crystal; symmetry; case; method; percentage of ballistic conductance due to states more than 75% localized within 5 Å of the surface [%]
purple gold; Fm3̄m; unsupported (111) film with a thickness of 3.12 nm, made, 27-atomic-layer slab, Al-terminated on both sides, unrelaxed spacing of 0.87 Å to the subsurface Au layer, T = 300 K, transport along [101̄], projected onto atomic spheres; r2SCAN; 2